compound	case	theory	remark	charge state stable throughout the band gap of amorphous InGaZn$_4$O$_7$ [e]
near-interface Si_Al in an a-Al$_2$O$_3$/a-InGaZn$_4$O$_7$ stack	5.2 Å into the amorphous Al2O3 from interface 1, at a site bonded to 4 O	TASK	one site in one model; shallow levels aren't counted	1